{"compound": "a-InGaZnO4 (cooling rate 3 K/ps)", "system": "Ga atom (bonded to 4 O; to 5 O without the defect; 2.33 Å from the defect) at an O vacancy (charge +2; the missing O was bonded to 2 Ga and 2 Zn; nearest metals Ga at 2.1 Å, Zn at 2.2 Å, Zn at 2.3 Å, Ga at 2.3 Å and In at 3.4 Å)", "method": "DFT (r2SCAN)", "remark": "such values missed their lab check; a learned potential made the glass", "⁷¹Ga C_Q [MHz]": 19.4, "electric-field-gradient (EFG) asymmetry η": 0.56}
{"compound": "a-Ga2O3", "system": "Ga atom (bonded to 4 O; 2.54 Å from the defect) at interstitial H (charge -1; as H on metal; nearest metals Ga at 1.6 Å, Ga at 2.5 Å, Ga at 2.6 Å, Ga at 2.8 Å and Ga at 3.7 Å)", "method": "LAK on r2SCAN geometries", "remark": "such values missed their lab check; a learned potential made the glass; usually not the lowest form at this charge; includes a lasting rearrangement of the glass", "⁷¹Ga C_Q [MHz]": 20.5}